When Gd3AlO in P4/mbm (temperature: 300) is calculated with DFT (r2SCAN), the share of the heat-carrying phonons' scattering that is by four-phonon collisions at 300 K by the Boltzmann equation in r2SCAN is 8.9 % and the free path beyond which half of the heat is carried at 300 K by the Boltzmann equation in r2SCAN is 24.8 nm.
We ran DFT (r2SCAN) on CoSb3 in Im-3 and found that its share of the heat-carrying phonons' scattering that is by four-phonon collisions at 300 K by the Boltzmann equation in r2SCAN is 3.7 %.
We ran r2SCAN+rVV10 on MnHfI6 in P-31c (temperature: 300) and found that its share of the heat-carrying phonons' scattering that is by four-phonon collisions at 300 K by the Boltzmann equation in r2SCAN is 9.4 % and its free path beyond which half of the heat is carried at 300 K by the Boltzmann equation in r2SCAN is 18.0 nm.
When Na$_2$Mg$_2$Si$_5$O$_{13}$ in C2/m (temperature: 300) is calculated with DFT (r2SCAN), the share of the heat-carrying phonons' scattering that is by four-phonon collisions at 300 K by the Boltzmann equation in r2SCAN is 15.0 % and the free path beyond which half of the heat is carried at 300 K by the Boltzmann equation in r2SCAN is 4.8 nm.